Simulation summary

At the HSE06 on r2SCAN geometries level, O on Si's site at the 90° Shockley partial in Si (Fd-3m) (Burgers vector 1/6⟨112⟩, line along ⟨110⟩, glide plane (111), core structure: glide set, with the double-period reconstruction, one defect per 15.4 Å of line) (remark: not checked against measurements) shows an equilibrium charge state q at the dislocation core for EF = E_VBM + Eg/2 of 0.00 e, a ground-state charge of the defect in bulk material away from the dislocation, EF at the middle of the band gap of 0.00 e and a Fermi level above the bulk VBM at which the defect in the bulk changes between charge states 0 and -1 of 0.81 eV.